Simulation summary

- hydrogenated amorphous silicon carbonitride (SiCN:H) with 39% H (modelled as Si36N22C28H54), reaction Si-CH3 + CH3OH → Si-OCH3 + CH4 of one molecule with one Si-CH3 bond, at one 1.87 Å bond picked for a low transition state, with the attacked Si bonded to 2 N and 2 C, and the leaving C to 3 H and 1 Si at angles of 109°, 110° and 114° to the bond, at the transition state: r²SCAN+rVV10 (remark: the glass is a bond-switching model) net atomic charge on the attacked Si (Bader) 2.90 e, Bader charge on the leaving C atom -0.61 e, Bader effective charge of the O atom originating from the molecule -1.31 e, net Bader charge on the transferring H 0.60 e